{"compound": "diamond cubic Si", "system": "interstitial Ar, in the lowest-energy configuration along its migration path", "method": "HSE06", "remark": "a rival form or path lies close; the same calculation in r2SCAN missed its lab check", "triply degenerate eigenvalue of the elastic dipole tensor (q = 0, > 0 for dilatation of the crystal) [eV]": 14.7}